First-principles data

When rutile VO$_2$(100) (9.2 Å film) is calculated with DFT-PBE, the surface energy is 0.46 J/m².

We ran rSCAN on BaIr$_2$P$_2$(101) (I4/mmm) (11.3 Å film) (remark: doubtful: it includes the strain energy of another functional's geometry) and found that its surface energy is 0.88 J/m².

We ran MACE-MPA-0 (machine-learned potential) on orthorhombic Ti$_3$Sn(001) (9.5 Å film) and found that its surface energy is 1.47 J/m².

When MgTaNbO$_6$(100) (P4$_2$nm) (9.5 Å film) is calculated with MACE-MPA-0+D3(BJ) (machine-learned potential), the surface energy is 1.24 J/m².

We ran r2SCAN+rVV10 on HgTe(100) (I$\bar{4}$m2) (8.8 Å film) (remark: doubtful: it includes the strain energy of another functional's geometry) and found that its surface energy is 0.25 J/m².

We ran DFT-PBEsol on PtNiGeSi(010) (P2$_1$/m) (7.0 Å film) and found that its surface energy is 1.72 J/m².

We ran PET-OMAD-S (machine-learned potential) on Ga$_2$PAs(11$\bar{2}$0) (P3m1) (5.9 Å film) and found that its surface energy is 0.70 J/m².

We ran PET-MAD-S 1.6 (machine-learned potential) on Th$_2$Al(101) (I4/mcm) (11.2 Å film) and found that its surface energy is 1.26 J/m².